Calculated properties

formula; space group; functional; min. optical phonon freq. at Γ (imag. as negative) [cm-1]
KLiS; P4/nmm; DFT-LDA; 114.9